First-principles data

Within r²SCAN, Sr<sub>2</sub>Ag<sub>2</sub>PAs [P-6m2, #187] (at p = 4 GPa) (remark: without LO-TO splitting) is found to have a maximum zone-center phonon frequency (no LO-TO splitting) of 245 1/cm.
Within HSE06, In<sub>4</sub>P<sub>3</sub>Bi [P-43m, #215] is found to have a calculated electronic band gap of 0.26 eV.
Within MACE-MPA-0 (machine-learned potential), MgInZr<sub>8</sub>Au<sub>2</sub> [I4/mmm, #139] is found to have a G<sub>H</sub> of 34.44 GPa, a polycrystalline Young's modulus (Hill) of 91.75 GPa, an elastic stiffness c11 of 121.5 GPa, an elastic stiffness c12 of 73.80 GPa, an elastic stiffness c13 of 81.41 GPa and an elastic stiffness c33 of 103.8 GPa.
Within r²SCAN, AgAu<sub>2</sub>TeSe<sub>3</sub>Cl [Cm, #8] is found to have a m<sub>h</sub>* (harmonic average over directions) of 0.626 m_e.